compound & space group & system & method & remark & ΔEf [eV] \\
\hline
BaPd₄SnP₂ & P4/mmm, tetragonal & neutral Ba vacancy (VBa), 32-atom supercell, referenced to the pure elements & hybrid DFT (HSE06) & doubtful: it includes the strain energy of another functional's geometry & 3.79 \\
Ge₃Si₂C & I4̄m2, tetragonal & neutral Si vacancy (VSi), 54-atom supercell, referenced to the pure elements & DFT (LDA) & - & 1.07 \\
Mo3ReS6Se2 & Pmm2 & neutral S-on-Se antisite, 24-atom cell, from the pure elements & SOGGA & doubtful: it includes the strain energy of another functional's geometry & -0.51 \\
BaBiSe3 & P-1 & neutral Ba interstitial, 30-atom cell, from the pure elements & DFT-PBEsol & - & -1.10 \\